| Crystal | Symmetry | Functional | Modulus of rigidity (G) [GPa] | Young's modulus (Y) [GPa] |
|---|---|---|---|---|
| La<sub>4</sub>BaSi<sub>3</sub>O<sub>13</sub> | P6<sub>3</sub> | DFT-r2SCAN | 54 | 140 |
| VZnO<sub>2</sub> | R-3m | DFT-r2SCAN | 74 | 196 |